Task: estimate the HSE06-D3(BJ)//r²SCAN+rVV10 result for the reaction O-WCl5* + NH3 → O-WCl4(NH2)* + HCl (co-reactant's ligand exchange; following O-H* + WCl6 → O-WCl5* + HCl; the grafted W is bonded to one O of the surface) on α-cristobalite SiO$_{2}$(101) at a hydroxyl coverage of 4.9 nm⁻² (one OH per silanol Si) (lateral cell size 1.63 nm²) (remark: not checked against measurements).
Answer: adsorption energy before reaction (negative if bound) -0.67 eV, reaction energy (from the separated reactants to the separated products) -0.13 eV, reaction energy (from the separated reactants to the adsorbed products, before desorption) -0.40 eV and desorption energy of the gaseous product 0.26 eV